Simulation summary

PET-OMat-S (machine-learned potential) run on Co₆Cu₂FeNi (Amm2, No. 38) finished: lowest Γ-point phonon frequency excluding acoustic modes (imaginary reported as negative) = 74.65 cm⁻¹
r²SCAN run on CsTaN2O8 (C2/m) finished: median ħω of optical transitions = 8.224 eV
HSE run on Cs4IrS4 (C2/m) (remark: not the ground state) finished: net magnetic moment μ = 0.3 μB/atom
SevenNet-0 (machine-learned potential) run on ErGa₅Ni (P4/mmm, No. 123), fixed ScNiGa₅ cell finished: Hill shear modulus = 28.63 GPa, aggregate Young's modulus Y (VRH) = 77.65 GPa, elastic stiffness coefficient c11 = 133.4 GPa, elastic stiffness coefficient c12 = 62.92 GPa, elastic stiffness coefficient c13 = 72.96 GPa, elastic stiffness coefficient c33 = 125.6 GPa
HISS+SOC run on B₅Bi₂P₂Sb (R3m, No. 160) finished: calculated minimum direct band gap = 1.037 eV
PBEsol+SOC run on C₁₆H₂₄Cl₄CuN₂ (C2, No. 5) finished: maximum site-projected spin moment = 0.478 μ_B, largest single-atom μ_orb (magnitude) = 0.024 μ_B
r2SCAN+D3(BJ) run on Se₆Sn₂V (C2/m, No. 12), +1% strain applied along the [010] axis finished: a-axis lattice constant = 19.72 Å, lattice constant b = 3.742 Å, c-axis length = 5.917 Å, ρ = 5.796 g cm⁻³, mean NN distance = 2.613 Å, shortest V–neighbor distance in the first coordination shell = 2.540 Å
PET-MAD-S 1.6 (machine-learned potential) run on Rb3AlF6 (I4/mmm) finished: lowest Γ-point phonon frequency excluding acoustic modes (imaginary reported as negative) = -125.3 cm⁻¹
r²SCAN run on FeMnZn₄ (Immm, No. 71), shear strain of +1.12% between the [100] and [001] directions finished: density of states N(E) averaged over approximately E_F ± 0.2 eV = 0.351 states/eV per atom, spin polarization around the Fermi energy = -38.63 %, maximum site-projected spin moment = 3.818 μ_B, energy difference ΔE with respect to the unstrained lattice = 0.306 meV per atom, shear stress = 0.634 GPa
HSE run on Mo₄NbW (Cmmm, No. 65) (remark: without LO-TO splitting) finished: ω_max(Γ) = 292 cm⁻¹
GGA-PBEsol run on Pb2H3Br (P-3m1) finished: cell volume per atom = 17 Å³/atom
r²SCAN run on PdWZr₆ (I4/mmm, No. 139) finished: ρ = 8.343 g cm⁻³, mean NN distance = 2.930 Å, a-axis lattice constant = 4.713 Å, c-axis length = 15.01 Å, ⟨d⟩ from the Zr site to its 14 NNs = 3.240 Å
GGA-PBEsol run on Cu₂MnPt₂ (R3̄m, No. 166) (remark: not the ground state; without LO-TO splitting) finished: ω_max(Γ) = 273 cm⁻¹
PET-OMat-S (machine-learned potential) run on Al₃NiPt₂ (P4̄m2, No. 115) finished: lowest Γ-point phonon frequency excluding acoustic modes (imaginary reported as negative) = 87.19 cm⁻¹
WC run on NbS2, sheet, +1% uniaxial strain in its plane, at right angles to a shortest lattice vector finished: lowest Γ-point phonon frequency excluding acoustic modes (imaginary reported as negative) = 212.7 cm⁻¹
PET-OMAD-S (machine-learned potential) run on AlGaIn₅N₇ (R3m, No. 160) finished: formation energy = 0.0 eV atom⁻¹
HSE run on BaMnO₈Sb₂ (C2/m, No. 12), fixed BaMnAs₂O₈ cell finished: calculated electronic band gap = 3.5 eV
PBEsol+D3(BJ) run on C₂₂H₁₂Se₄ (P1̄, No. 2), fixed C₂₂H₁₂S₄ cell finished: calculated minimum direct band gap = 1.468 eV
GGA-PBEsol run on monoclinic BaBiO3 (C2/m), -1.5% biaxial strain in the (001) plane finished: energy difference ΔE with respect to the unstrained lattice = 4.231 meV per atom, average of the two in-plane principal stresses (tension taken as positive) = -2.587 GPa
r²SCAN run on GeSi₃TiZr (C2, No. 5), uniaxial [001] strain of +3.6%, laterally clamped finished: density of states N(E) averaged over approximately E_F ± 0.2 eV = 0.355 states/eV per atom, energy difference ΔE with respect to the unstrained lattice = 19.03 meV per atom, uniaxial stress σ (positive in tension) = 10.37 GPa
MACE-MPA-0 (machine-learned potential) run on FeHf₂Si (Pmmn, No. 59) finished: Debye temperature from elastic wave velocities = 306.2 K
MACE-MPA-0+D3(BJ) (machine-learned potential) run on Ba₂Pd₂S₃Se (Ima2, No. 46) finished: Hill shear modulus = 17.34 GPa, aggregate Young's modulus Y (VRH) = 46.19 GPa, ω_max(Γ) of the simulation cell = 319.2 cm⁻¹, total energy with respect to the Pm-ordered phase = 1.882 meV per atom, Poisson's ratio (Voigt–Reuss–Hill average) = 0.332, aggregate compressional wave velocity V_P = 3.567 km s⁻¹
r²SCAN run on Sr2SnPbO6 (C2/m) finished: ⟨d⟩ from the Pb site to its 6 NNs = 2.167 Å
HSE run on LaN₂OTa (Fmmm, No. 69), (001) plane strained biaxially by +1.5%, remaining dimensions unchanged finished: mean NN distance = 2.159 Å, shortest Ta–neighbor distance in the first coordination shell = 2.056 Å, distance from Ta to its farthest first-shell neighbor = 2.083 Å
GGA-PBEsol run on IrCr2SbO8 (Cmmm) finished: density of states N(E) averaged over approximately E_F ± 0.4 eV = 0.272 states/eV per atom, spin polarization around the Fermi energy = 78.61 %, maximum site-projected spin moment = 2.308 μ_B
DD-PBE0 run on C₅H₁₁NO₂ (P2₁/c, No. 14) finished: calculated minimum direct band gap = 9.869 eV
TASK run on Ga₃SbSe₆ (P2₁/m, No. 11) finished: calculated electronic band gap = 1.5 eV
SCAN run on Al₂GaPd₃Zr₃ (Amm2, No. 38), Amm2 ordered phase, 50% dissimilar pairs (remark: doubtful: it includes the strain energy of another functional's geometry) finished: formation energy = -0.9 eV atom⁻¹
optB88-vdW run on CsLiTeBr4Cl2 (C2) (remark: doubtful) finished: m_h* (harmonic average over directions) = 7.369 m_0
r2SCAN+rVV10 run on Mo₂O₈TaTi (P6̄m2, No. 187) finished: formation energy = -2.4 eV atom⁻¹
LDA run on CaNiSi2 (P63/mmc), +2% uniaxial strain along [0001] finished: density of states N(E) averaged over approximately E_F ± 0.2 eV = 0.316 states/eV per atom
GGA-PBEsol run on hexagonal diamond Si (P6₃/mmc, No. 194), shear strain of +0.75% between the [0001] and [11̄00] directions finished: m_h* (harmonic average over directions) = 0.262 m_0, energy difference ΔE with respect to the unstrained lattice = 0.167 meV per atom, shear stress = 0.353 GPa [experiment: unstrained Si (Fd-3m): hole mass 0.54 m_e]